{"compound": "Sr2MgP2", "space_group": "Cmc21", "system": "at 600 K", "method": "r2SCAN+rVV10", "a-axis phonon thermal conductivity κ_ph [W/m-K]": 2.4, "κ_L,b [W/m-K]": 1.4, "lattice part of the thermal conductivity along c [W/m-K]": 1.7}
{"compound": "Na5AgGe2S7", "space_group": "C2/c", "method": "DFT-r2SCAN", "square root of the per-axis mean-square displacement (MSD) of Na at 298 K [angstrom]": 0.169, "square root of the per-axis mean-square displacement (MSD) of Ag at 298 K [angstrom]": 0.210, "square root of the per-axis mean-square displacement (MSD) of Ge at 298 K [angstrom]": 0.109, "square root of the per-axis mean-square displacement (MSD) of S at 298 K [angstrom]": 0.132}
{"compound": "IrAsS4", "space_group": "C2/m", "method": "HSE06 + SOC", "undoped Seebeck coefficient at 600 K [uV/K]": -350, "undoped Seebeck coefficient at 900 K [uV/K]": -241}
{"compound": "BiCdO3", "space_group": "R3", "method": "DFT-r2SCAN", "square root of the per-axis mean-square displacement (MSD) of Bi at 0 K [angstrom]": 0.030, "square root of the per-axis mean-square displacement (MSD) of Cd at 0 K [angstrom]": 0.039, "square root of the per-axis mean-square displacement (MSD) of O at 0 K [angstrom]": 0.061}
{"compound": "FeSi-type OsSi", "space_group": "P213", "method": "DFT-r2SCAN", "Os-projected mean phonon frequency [cm⁻¹]": 161, "Si-projected mean phonon frequency [cm⁻¹]": 358}
{"compound": "Ti2AlN", "space_group": "P63/mmc", "system": "N 1s core level, reference: TiN, in space group 225", "method": "DFT-r2SCAN", "Fermi-referenced E_B [eV]": 397.35, "chemical shift of the core level [eV]": 0.18, "ΔBE (initial-state contribution) [eV]": 0.04, "screening contribution to the core-level shift [eV]": 0.14}
{"compound": "B2 IrAl", "system": "at 600 K", "method": "DFT-r2SCAN", "third- to second-order force ratio F_3/F_2 in percent at classical thermal displacements": 19, "four-phonon scattering as a percentage of all scattering of heat-carrying phonons": 29, "100 × κ_C/(κ_P + κ_C)": 0.00}
{"compound": "SnO (stannous oxide)", "space_group": "Pca21", "system": "holes", "method": "r2SCAN + SOC", "absolute Seebeck coefficient S(T = 900 K) at doping level N = 1e+18 cm⁻³ [uV/K]": 682, "absolute Seebeck coefficient S(T = 900 K) at doping level N = 1e+19 cm⁻³ [uV/K]": 484, "absolute Seebeck coefficient S(T = 900 K) at doping level N = 1e+20 cm⁻³ [uV/K]": 288, "absolute Seebeck coefficient S(T = 900 K) at doping level N = 1e+21 cm⁻³ [uV/K]": 112}
{"compound": "Pt5AgSi", "space_group": "P4/mmm", "method": "DFT-r2SCAN", "max. phonon frequency [cm⁻¹]": 377, "average phonon frequency [cm⁻¹]": 142, "Debye temperature θ_D from the average phonon frequency [K]": 273, "widest gap in the phonon density of states [cm⁻¹]": 121, "vibrational zero-point energy [meV/atom]": 26.5, "specific heat capacity at constant volume c_V (T = 298 K) [J/g·K]": 0.149}
{"compound": "BeP2 (beryllium diphosphide)", "space_group": "P41212", "method": "DFT-r2SCAN", "maximum longitudinal piezoelectric stress coefficient [C/m²]": 0.00, "largest longitudinal piezoelectric modulus d [pC/N]": 0.0, "largest shear component of the piezoelectric strain tensor [pC/N]": 0.0, "magnitude of the hydrostatic piezoelectric strain constant [pC/N]": 0.0, "largest longitudinal piezoelectric voltage constant [mV m/N]": 0.0, "maximum thickness-mode electromechanical coupling coefficient k_t² [%]": 0.0}
{"compound": "PbSe3", "space_group": "P21/m", "method": "r2SCAN+rVV10 and r2SCAN", "⟨ε_∞⟩": 16.71}
{"compound": "Cs2SeCl6", "space_group": "Fm-3m", "method": "r2SCAN+rVV10 and r2SCAN", "Fröhlich coupling constant α for electrons": 2.67, "binding energy of the electron polaron [meV]": 67, "polaron effective mass m*_p (electron) [m0]": 1.0, "average LO phonon energy [meV]": 24}
{"compound": "TiSn2O4", "space_group": "P42/mbc", "system": "holes", "method": "r2SCAN + SOC", "remark": "The undoped crystal's own electrons and holes change the coefficient by 10 μV/K or more up to 10¹⁸ per cm³ at 900 K, and the second set's often at heavier doping and lower temperature too. Those values hang on the gap, and on giving electrons and holes the same relaxation time. r2SCAN usually makes a gap too narrow", "maximum S²σ/τ at room temperature [×10¹⁰ W/(m K² s)]": 11, "maximum S²σ/τ at 600 K [×10¹⁰ W/(m K² s)]": 23, "maximum S²σ/τ at 900 K [×10¹⁰ W/(m K² s)]": 29}
{"compound": "AgCuIn2S4", "space_group": "I-42m", "method": "DFT-r2SCAN", "remark": "without LO-TO splitting", "highest Γ-point phonon frequency [cm⁻¹]": 325}
{"compound": "YCuZnP2", "space_group": "P3m1", "method": "DFT-r2SCAN", "C11 [GPa]": 199, "C12 [GPa]": 51.0, "C13 [GPa]": 51.3, "C33 [GPa]": 187, "C44 [GPa]": 35.0, "C14 [GPa]": 7.8}
{"compound": "CsMnAs", "space_group": "P4/nmm", "method": "r2SCAN+rVV10", "remark": "without LO-TO splitting", "highest Γ-point phonon frequency [cm⁻¹]": 224}
{"compound": "Ba3CaSn2O6", "space_group": "P-3m1", "system": "holes", "method": "r2SCAN + SOC", "maximum S²σ/τ at room temperature [×10¹⁰ W/(m K² s)]": 3.9, "maximum S²σ/τ at 600 K [×10¹⁰ W/(m K² s)]": 9.6, "maximum S²σ/τ at 900 K [×10¹⁰ W/(m K² s)]": 15}
{"compound": "Sc5Ru4Pd", "space_group": "P4/mmm", "method": "DFT-r2SCAN", "Drude plasma frequency [eV]": 5.5, "⟨v_F²⟩^(1/2) [×10⁶ m/s]": 0.60, "logarithmic average phonon frequency ω_log [meV]": 18, "coupling-weighted RMS phonon energy [meV]": 21, "λ⟨(ħω)²⟩ [meV²]": 100, "median phonon energy weighted by α²F(ω)/ω [meV]": 18}
{"compound": "B-V2O5", "space_group": "C2/c", "system": "at 600 K", "method": "DFT-r2SCAN", "third- to second-order force ratio F_3/F_2 in percent at classical thermal displacements": 20, "four-phonon scattering as a percentage of all scattering of heat-carrying phonons": 10, "100 × κ_C/(κ_P + κ_C)": 27}
{"compound": "Zn7P10", "space_group": "Fdd2", "method": "DFT-r2SCAN", "k²_max (thickness-shear mode) [%]": 1.4, "maximum clamped-film piezoelectric constant e_31,f [C/m²]": 0.40, "maximum piezoelectric energy-harvesting figure of merit (FOM) [GPa]": 1.0}
{"compound": "NdCoSi2", "space_group": "Cmcm", "method": "DFT-r2SCAN", "electron-phonon coupling strength": 0.59, "relative contribution of the three lowest phonon branches to λ [%]": 40, "superconducting T_c without 4f moments [K]": 2.4, "anisotropic superconducting T_c neglecting 4f magnetic moments [K]": 2.5, "superconducting transition temperature from the McMillan equation without 4f moments [K]": 2.8, "superconducting transition temperature from the Allen–Dynes equation without 4f moments [K]": 2.8}
{"compound": "Zn2SnF6", "space_group": "P-31m", "system": "electrons", "method": "r2SCAN + SOC", "absolute Seebeck coefficient S(T = 600 K) at doping level N = 1e+18 cm⁻³ [uV/K]": -510, "absolute Seebeck coefficient S(T = 600 K) at doping level N = 1e+19 cm⁻³ [uV/K]": -314, "absolute Seebeck coefficient S(T = 600 K) at doping level N = 1e+20 cm⁻³ [uV/K]": -137}
{"compound": "CaCu2O4", "space_group": "Pmna", "method": "DFT-r2SCAN", "static ε_r": 9.9}
{"compound": "MgP2O6 (magnesium metaphosphate)", "space_group": "C2/c", "system": "holes", "method": "HSE06 + SOC", "absolute Seebeck coefficient S(T = 900 K) at doping level N = 1e+18 cm⁻³ [uV/K]": 787, "absolute Seebeck coefficient S(T = 900 K) at doping level N = 1e+19 cm⁻³ [uV/K]": 588, "absolute Seebeck coefficient S(T = 900 K) at doping level N = 1e+20 cm⁻³ [uV/K]": 390, "absolute Seebeck coefficient S(T = 900 K) at doping level N = 1e+21 cm⁻³ [uV/K]": 189}
{"compound": "CaZrN2", "space_group": "R-3m", "system": "at 300 K", "method": "DFT-r2SCAN", "median mean free path (MFP) of heat-conducting phonons [nm]": 21, "median phonon group velocity (heat-carrying modes) [km s⁻¹]": 4.2, "κ-weighted median phonon relaxation time [ps]": 4.5}
{"compound": "PrBO3 (praseodymium borate)", "space_group": "Pnma", "system": "holes", "method": "DFT-HSE06", "absolute Seebeck coefficient S(T = 900 K) at doping level N = 1e+18 cm⁻³ [uV/K]": 759, "absolute Seebeck coefficient S(T = 900 K) at doping level N = 1e+19 cm⁻³ [uV/K]": 561, "absolute Seebeck coefficient S(T = 900 K) at doping level N = 1e+20 cm⁻³ [uV/K]": 363, "absolute Seebeck coefficient S(T = 900 K) at doping level N = 1e+21 cm⁻³ [uV/K]": 173}
{"compound": "Pr2ZrS5", "space_group": "Pnma", "system": "at 300 K", "method": "DFT-r2SCAN", "third- to second-order force ratio F_3/F_2 in percent at classical thermal displacements": 16, "four-phonon scattering as a percentage of all scattering of heat-carrying phonons": 3, "100 × κ_C/(κ_P + κ_C)": 10}
{"compound": "GeSi", "space_group": "P-6m2", "system": "at 600 K", "method": "DFT-r2SCAN", "a-axis lattice thermal conductivity of a single 100 nm grain [W/m-K]": 15, "grain-interior phonon thermal conductivity parallel to b at 100 nm grain size [W/m-K]": 15, "lattice thermal conductivity along the c axis within a single 100 nm grain [W/m-K]": 11}
{"compound": "TbNi2Si2", "space_group": "I4/mmm", "method": "DFT-r2SCAN", "Drude plasma frequency [eV]": 5.1, "⟨v_F²⟩^(1/2) [×10⁶ m/s]": 0.47, "N(E_F) for both spins [per eV per atom]": 0.68, "electron-phonon coupling strength": 0.41, "λ_tr": 0.45, "phonon energy at 50% of the integrated transport EPC strength λ_tr [meV]": 17}
{"compound": "Ba3LaRhO6", "space_group": "R-3c", "method": "DFT-r2SCAN", "volume per atom [Å3/atom]": 16.8}
{"compound": "Ni(H2PO4)2·2H2O", "space_group": "P21/c", "method": "r2SCAN+U+rVV10", "square root of the per-axis mean-square displacement (MSD) of Ni at 0 K [angstrom]": 0.042, "square root of the per-axis mean-square displacement (MSD) of H at 0 K [angstrom]": 0.130, "square root of the per-axis mean-square displacement (MSD) of P at 0 K [angstrom]": 0.045, "square root of the per-axis mean-square displacement (MSD) of O at 0 K [angstrom]": 0.065}
{"compound": "Ga7AlP8", "space_group": "F-43m", "method": "DFT-r2SCAN", "Fröhlich coupling constant α for electrons": 0.223, "binding energy of the electron polaron [meV]": 11, "polaron effective mass m*_p (electron) [m0]": 0.35, "hole Fröhlich coupling constant": 0.231, "hole polaron binding energy [meV]": 12, "polaron-renormalized hole effective mass [m0]": 0.48}